gaseous GaF3(SMe2), name: (dimethyl sulfide)trifluorogallium by G0W0@ωB97X-D3(BJ)//ωB97X-D3(BJ) → binding energy of occupied level 1 (counted from the highest, with levels of like energy grouped) 11.4 eV
gaseous ZrF4, name: zirconium tetrafluoride by G0W0@ωB97X-D3(BJ)//ωB97X-D3(BJ) (remark: not checked against measurements) → binding energy of occupied level 1 (counted from the highest, with levels of like energy grouped) 15.3 eV, binding energy of occupied level 2 (counted from the highest, with levels of like energy grouped) 16.1 eV, binding energy of occupied level 3 (counted from the highest, with levels of like energy grouped) 16.5 eV, binding energy of occupied level 4 (counted from the highest, with levels of like energy grouped) 35.7 eV, binding energy of occupied level 5 (counted from the highest, with levels of like energy grouped) 36.7 eV
gaseous Mo(OMe)3, name: trimethoxomolybdenum by G0W0@ωB97X-D3(BJ)//ωB97X-D3(BJ) (remark: not checked against measurements) → binding energy of occupied level 1 (counted from the highest, with levels of like energy grouped) 7.8 eV, binding energy of occupied level 2 (counted from the highest, with levels of like energy grouped) 8.1 eV, binding energy of occupied level 3 (counted from the highest, with levels of like energy grouped) 10.2 eV, binding energy of occupied level 4 (counted from the highest, with levels of like energy grouped) 10.4 eV, binding energy of occupied level 5 (counted from the highest, with levels of like energy grouped) 10.7 eV, binding energy of occupied level 6 (counted from the highest, with levels of like energy grouped) 11.4 eV
gaseous IrCp2, name: bis(cyclopentadienyl)iridium by G0W0@ωB97X-D3(BJ)//ωB97X-D3(BJ) (remark: not checked against measurements) → binding energy of occupied level 1 (counted from the highest, with levels of like energy grouped) 4.3 eV, binding energy of occupied level 2 (counted from the highest, with levels of like energy grouped) 7.3 eV, binding energy of occupied level 3 (counted from the highest, with levels of like energy grouped) 7.7 eV, binding energy of occupied level 4 (counted from the highest, with levels of like energy grouped) 8.0 eV, binding energy of occupied level 5 (counted from the highest, with levels of like energy grouped) 8.2 eV, binding energy of occupied level 6 (counted from the highest, with levels of like energy grouped) 8.6 eV
gaseous GeH2(NHMe2), name: (dimethylamine)dihydridogermanium by G0W0@ωB97X-D3(BJ)//ωB97X-D3(BJ) → binding energy of occupied level 1 (counted from the highest, with levels of like energy grouped) 7.8 eV, binding energy of occupied level 2 (counted from the highest, with levels of like energy grouped) 10.3 eV, binding energy of occupied level 3 (counted from the highest, with levels of like energy grouped) 11.3 eV, binding energy of occupied level 4 (counted from the highest, with levels of like energy grouped) 14.3 eV, binding energy of occupied level 5 (counted from the highest, with levels of like energy grouped) 15.0 eV, binding energy of occupied level 6 (counted from the highest, with levels of like energy grouped) 15.4 eV
gaseous MgPhCl, name: chloro(phenyl)magnesium by G0W0@ωB97X-D3(BJ)//ωB97X-D3(BJ) → binding energy of occupied level 1 (counted from the highest, with levels of like energy grouped) 9.2 eV
gaseous BMeEt, name: ethyl(methyl)boron by G0W0@ωB97X-D3(BJ)//ωB97X-D3(BJ) (remark: not checked against measurements) → binding energy of occupied level 1 (counted from the highest, with levels of like energy grouped) 7.4 eV, binding energy of occupied level 2 (counted from the highest, with levels of like energy grouped) 11.5 eV, binding energy of occupied level 3 (counted from the highest, with levels of like energy grouped) 11.7 eV, binding energy of occupied level 4 (counted from the highest, with levels of like energy grouped) 12.7 eV, binding energy of occupied level 5 (counted from the highest, with levels of like energy grouped) 12.9 eV, binding energy of occupied level 6 (counted from the highest, with levels of like energy grouped) 14.1 eV
gaseous GaCl3(AsH3), name: (arsine)trichlorogallium by G0W0@ωB97X-D3(BJ)//ωB97X-D3(BJ) → binding energy of occupied level 1 (counted from the highest, with levels of like energy grouped) 11.2 eV
gaseous IrCp(CO)(NMe3), name: carbonyl(cyclopentadienyl)(trimethylamine)iridium by G0W0@ωB97X-D3(BJ)//ωB97X-D3(BJ) (remark: not checked against measurements) → binding energy of occupied level 1 (counted from the highest, with levels of like energy grouped) 6.0 eV, binding energy of occupied level 2 (counted from the highest, with levels of like energy grouped) 7.0 eV, binding energy of occupied level 3 (counted from the highest, with levels of like energy grouped) 7.7 eV, binding energy of occupied level 4 (counted from the highest, with levels of like energy grouped) 8.5 eV, binding energy of occupied level 5 (counted from the highest, with levels of like energy grouped) 9.2 eV, binding energy of occupied level 6 (counted from the highest, with levels of like energy grouped) 9.8 eV
gaseous InCl2(hfac), name: dichloro(hexafluoroacetylacetonato)indium by G0W0@ωB97X-D3(BJ)//ωB97X-D3(BJ) → binding energy of occupied level 1 (counted from the highest, with levels of like energy grouped) 10.8 eV
gaseous WMe5, name: pentamethyltungsten by G0W0@ωB97X-D3(BJ)//ωB97X-D3(BJ) (remark: not checked against measurements) → binding energy of occupied level 1 (counted from the highest, with levels of like energy grouped) 6.7 eV, binding energy of occupied level 2 (counted from the highest, with levels of like energy grouped) 9.4 eV, binding energy of occupied level 3 (counted from the highest, with levels of like energy grouped) 10.1 eV, binding energy of occupied level 4 (counted from the highest, with levels of like energy grouped) 10.7 eV, binding energy of occupied level 5 (counted from the highest, with levels of like energy grouped) 11.7 eV, binding energy of occupied level 6 (counted from the highest, with levels of like energy grouped) 12.4 eV
gaseous TaCl5(SMe2), name: pentachloro(dimethyl sulfide)tantalum by G0W0@ωB97X-D3(BJ)//ωB97X-D3(BJ) (remark: not checked against measurements) → binding energy of occupied level 1 (counted from the highest, with levels of like energy grouped) 10.3 eV, binding energy of occupied level 2 (counted from the highest, with levels of like energy grouped) 10.6 eV, binding energy of occupied level 3 (counted from the highest, with levels of like energy grouped) 11.3 eV, binding energy of occupied level 4 (counted from the highest, with levels of like energy grouped) 11.8 eV, binding energy of occupied level 5 (counted from the highest, with levels of like energy grouped) 12.6 eV, binding energy of occupied level 6 (counted from the highest, with levels of like energy grouped) 13.0 eV
gaseous Fe(CO)4(CNMe), name: tetracarbonyl(methyl isocyanide)iron by G0W0@ωB97X-D3(BJ)//ωB97X-D3(BJ) (remark: not checked against measurements) → binding energy of occupied level 1 (counted from the highest, with levels of like energy grouped) 7.5 eV, binding energy of occupied level 2 (counted from the highest, with levels of like energy grouped) 8.8 eV, binding energy of occupied level 3 (counted from the highest, with levels of like energy grouped) 13.2 eV, binding energy of occupied level 4 (counted from the highest, with levels of like energy grouped) 13.6 eV, binding energy of occupied level 5 (counted from the highest, with levels of like energy grouped) 14.1 eV, binding energy of occupied level 6 (counted from the highest, with levels of like energy grouped) 14.4 eV
gaseous Hf(OiPr)3, name: triisopropoxohafnium by G0W0@ωB97X-D3(BJ)//ωB97X-D3(BJ) (remark: not checked against measurements) → binding energy of occupied level 1 (counted from the highest, with levels of like energy grouped) 6.0 eV, binding energy of occupied level 2 (counted from the highest, with levels of like energy grouped) 9.9 eV, binding energy of occupied level 3 (counted from the highest, with levels of like energy grouped) 10.1 eV, binding energy of occupied level 4 (counted from the highest, with levels of like energy grouped) 10.4 eV, binding energy of occupied level 5 (counted from the highest, with levels of like energy grouped) 12.8 eV, binding energy of occupied level 6 (counted from the highest, with levels of like energy grouped) 13.4 eV
gaseous TeF4, name: tellurium tetrafluoride by G0W0@ωB97X-D3(BJ)//ωB97X-D3(BJ) → binding energy of occupied level 1 (counted from the highest, with levels of like energy grouped) 12.9 eV
gaseous HfCp2H, name: bis(cyclopentadienyl)hydridohafnium by G0W0@ωB97X-D3(BJ)//ωB97X-D3(BJ) (remark: not checked against measurements) → binding energy of occupied level 1 (counted from the highest, with levels of like energy grouped) 5.6 eV, binding energy of occupied level 2 (counted from the highest, with levels of like energy grouped) 9.0 eV, binding energy of occupied level 3 (counted from the highest, with levels of like energy grouped) 9.2 eV, binding energy of occupied level 4 (counted from the highest, with levels of like energy grouped) 9.3 eV, binding energy of occupied level 5 (counted from the highest, with levels of like energy grouped) 12.8 eV, binding energy of occupied level 6 (counted from the highest, with levels of like energy grouped) 13.2 eV
gaseous Y(NEtMe)2(OH), name: bis(ethylmethylamido)(hydroxo)yttrium by G0W0@ωB97X-D3(BJ)//ωB97X-D3(BJ) (remark: not checked against measurements) → binding energy of occupied level 1 (counted from the highest, with levels of like energy grouped) 7.6 eV, binding energy of occupied level 2 (counted from the highest, with levels of like energy grouped) 7.8 eV, binding energy of occupied level 3 (counted from the highest, with levels of like energy grouped) 9.9 eV, binding energy of occupied level 4 (counted from the highest, with levels of like energy grouped) 10.3 eV, binding energy of occupied level 5 (counted from the highest, with levels of like energy grouped) 10.8 eV, binding energy of occupied level 6 (counted from the highest, with levels of like energy grouped) 12.0 eV
gaseous SiCl2(AsH3), name: (arsine)dichlorosilicon by G0W0@ωB97X-D3(BJ)//ωB97X-D3(BJ) → binding energy of occupied level 1 (counted from the highest, with levels of like energy grouped) 8.8 eV, binding energy of occupied level 2 (counted from the highest, with levels of like energy grouped) 10.9 eV, binding energy of occupied level 3 (counted from the highest, with levels of like energy grouped) 11.0 eV, binding energy of occupied level 4 (counted from the highest, with levels of like energy grouped) 11.5 eV, binding energy of occupied level 5 (counted from the highest, with levels of like energy grouped) 12.3 eV, binding energy of occupied level 6 (counted from the highest, with levels of like energy grouped) 13.1 eV
gaseous Cu(O2CH), name: (formato)copper by G0W0@ωB97X-D3(BJ)//ωB97X-D3(BJ) (remark: not checked against measurements) → binding energy of occupied level 1 (counted from the highest, with levels of like energy grouped) 9.3 eV, binding energy of occupied level 2 (counted from the highest, with levels of like energy grouped) 10.3 eV, binding energy of occupied level 3 (counted from the highest, with levels of like energy grouped) 10.4 eV, binding energy of occupied level 4 (counted from the highest, with levels of like energy grouped) 10.6 eV, binding energy of occupied level 5 (counted from the highest, with levels of like energy grouped) 11.2 eV, binding energy of occupied level 6 (counted from the highest, with levels of like energy grouped) 11.6 eV
gaseous HfH(NMe2)2, name: bis(dimethylamido)hydridohafnium by G0W0@ωB97X-D3(BJ)//ωB97X-D3(BJ) (remark: not checked against measurements) → binding energy of occupied level 1 (counted from the highest, with levels of like energy grouped) 5.9 eV, binding energy of occupied level 2 (counted from the highest, with levels of like energy grouped) 8.5 eV, binding energy of occupied level 3 (counted from the highest, with levels of like energy grouped) 8.8 eV, binding energy of occupied level 4 (counted from the highest, with levels of like energy grouped) 9.9 eV, binding energy of occupied level 5 (counted from the highest, with levels of like energy grouped) 11.3 eV, binding energy of occupied level 6 (counted from the highest, with levels of like energy grouped) 11.5 eV
gaseous GeH(OMe)2, name: hydridodimethoxogermanium by G0W0@ωB97X-D3(BJ)//ωB97X-D3(BJ) (remark: not checked against measurements) → binding energy of occupied level 1 (counted from the highest, with levels of like energy grouped) 8.4 eV, binding energy of occupied level 2 (counted from the highest, with levels of like energy grouped) 10.4 eV, binding energy of occupied level 3 (counted from the highest, with levels of like energy grouped) 10.7 eV, binding energy of occupied level 4 (counted from the highest, with levels of like energy grouped) 11.1 eV, binding energy of occupied level 5 (counted from the highest, with levels of like energy grouped) 11.5 eV, binding energy of occupied level 6 (counted from the highest, with levels of like energy grouped) 11.6 eV
gaseous WH, name: tungsten monohydride by G0W0@ωB97X-D3(BJ)//ωB97X-D3(BJ) (remark: not checked against measurements) → binding energy of occupied level 1 (counted from the highest, with levels of like energy grouped) 8.0 eV, binding energy of occupied level 2 (counted from the highest, with levels of like energy grouped) 8.4 eV, binding energy of occupied level 3 (counted from the highest, with levels of like energy grouped) 10.5 eV, binding energy of occupied level 4 (counted from the highest, with levels of like energy grouped) 11.3 eV
gaseous Si(SH)3, name: tris(sulfanyl)silicon by G0W0@ωB97X-D3(BJ)//ωB97X-D3(BJ) (remark: not checked against measurements) → binding energy of occupied level 1 (counted from the highest, with levels of like energy grouped) 8.0 eV, binding energy of occupied level 2 (counted from the highest, with levels of like energy grouped) 10.1 eV, binding energy of occupied level 3 (counted from the highest, with levels of like energy grouped) 10.3 eV, binding energy of occupied level 4 (counted from the highest, with levels of like energy grouped) 10.5 eV, binding energy of occupied level 5 (counted from the highest, with levels of like energy grouped) 10.9 eV, binding energy of occupied level 6 (counted from the highest, with levels of like energy grouped) 11.9 eV
gaseous Sc(OMe)2, name: dimethoxoscandium by G0W0@ωB97X-D3(BJ)//ωB97X-D3(BJ) (remark: not checked against measurements) → binding energy of occupied level 1 (counted from the highest, with levels of like energy grouped) 5.9 eV, binding energy of occupied level 2 (counted from the highest, with levels of like energy grouped) 10.4 eV, binding energy of occupied level 3 (counted from the highest, with levels of like energy grouped) 10.5 eV, binding energy of occupied level 4 (counted from the highest, with levels of like energy grouped) 14.5 eV, binding energy of occupied level 5 (counted from the highest, with levels of like energy grouped) 15.2 eV, binding energy of occupied level 6 (counted from the highest, with levels of like energy grouped) 15.2 eV